DFT results

When GdLi3P2 in #164 is calculated with r2SCAN meta-GGA, the cV(298 K) is 0.531 J/(g K).
We ran r²SCAN+rVV10 on KBiTe2 in R-3m and found that its cV(298 K) is 0.195 J/(g K).
We ran r²SCAN+rVV10 on LaLi3Te3 in #148 and found that its cV(298 K) is 0.299 J/(g K).
When UBa2Li2S5 in #12 is calculated with r2SCAN meta-GGA, the cV(298 K) is 0.331 J/(g K).
We ran r2SCAN meta-GGA on GaBiO3 in #26 and found that its cV(298 K) is 0.305 J/(g K).
When TlNa5F8 in #82 is calculated with r2SCAN meta-GGA, the cV(298 K) is 0.665 J/(g K).
When Ag2BaGeSe3S in #1 is calculated with r²SCAN+rVV10, the cV(298 K) is 0.274 J/(g K).
We ran r2SCAN meta-GGA on ordered In0.75Al0.25P in #215 and found that its cV(298 K) is 0.356 J/(g K).
We ran r2SCAN meta-GGA on ilmenite-type calcium tin oxide and found that its cV(298 K) is 0.469 J/(g K).
We ran r²SCAN+rVV10 on SnY2Se4 in #12 and found that its cV(298 K) is 0.276 J/(g K).
We ran r²SCAN+rVV10 on Ba2Se3S in P1 and found that its cV(298 K) is 0.265 J/(g K).
When Mn2CoSr4O9 in #1 is calculated with r²SCAN+U, the cV(298 K) is 0.483 J/(g K).
We ran r2SCAN meta-GGA on Cd2OS in #8 and found that its cV(298 K) is 0.327 J/(g K).
When Ti3Pt4Bi2Sb2 in I-42m is calculated with r2SCAN meta-GGA, the cV(298 K) is 0.164 J/(g K).
When Sc2VO8As in #119 is calculated with r2SCAN meta-GGA, the cV(298 K) is 0.631 J/(g K).
We ran r2SCAN meta-GGA on defect chalcopyrite Al2HgSe4 and found that its cV(298 K) is 0.281 J/(g K).
When La3ONSe2 in #12 is calculated with r2SCAN meta-GGA, the cV(298 K) is 0.262 J/(g K).
When SrPd(SeO3)2 in C2/c is calculated with r2SCAN meta-GGA, the cV(298 K) is 0.430 J/(g K).
When scandium orthoaluminate in #11 is calculated with r2SCAN meta-GGA, the cV(298 K) is 0.719 J/(g K).
When Sr3Se2S in P-3m1 is calculated with r²SCAN+rVV10, the cV(298 K) is 0.318 J/(g K).
We ran r2SCAN meta-GGA on Li6O(PO4)Br in F-43m and found that its cV(298 K) is 0.989 J/(g K).
When Bi3TlF10 in #225 is calculated with r2SCAN meta-GGA, the cV(298 K) is 0.315 J/(g K).
When MgCsSb in #129 is calculated with r²SCAN+rVV10, the cV(298 K) is 0.259 J/(g K).
We ran r²SCAN+rVV10 on MnLu2Se4 spinel and found that its cV(298 K) is 0.233 J/(g K).